crystal; symmetry; case; method; remark; highest phonon wavenumber at q = 0 (without LO–TO splitting) [cm-1]
Ba1 H1 Mg1 P1; P63mc; biaxial ε_∥ = -2%, (0001) plane; HSE06; without LO-TO splitting; 1191